Computed values

formula	space group	method	remark	V/N [Å³/atom]
ZrIrSi	Pnma	MACE-MPA-0 (machine-learned potential)	-	16.4
CrPd₂Au₆	C2/m	r²SCAN	not the ground state	16.7
SbAs₃N₄O₄	P1	MACE-MPA-0 (machine-learned potential)	-	17.4
CuGe4	P3121	GGA-PBEsol	-	17.4